Calculated properties

At the RPBE+D3 level, monoclinic TeSe5 (P2) (remark: doubtful: it includes the strain energy of another functional's geometry) shows an energy relative to the C2 order with 33% unlike pairs of -5.150 meV/atom.